{"formula": "BaMgAsF", "sg": "P4/nmm", "xc": "DFT-HSE06", "theoretical bandgap energy [eV]": 2.19}
{"formula": "Cd3PbSe2S2", "sg": "Cm, #8", "xc": "DFT-r2SCAN", "E_form [eV atom⁻¹]": -0.70}
{"formula": "Rh5IrWV", "sg": "Amm2, #38", "xc": "PET-OMAD-S (machine-learned potential)", "E_form [eV atom⁻¹]": -0.39}
{"formula": "Nb14VPt", "sg": "P4/mmm", "case": "Ti substituting for Nb (site 1 of 5), 1 in 28", "xc": "DFT-PBEsol", "DOS within ~0.4 eV of EF [states/eV per atom]": 1.065}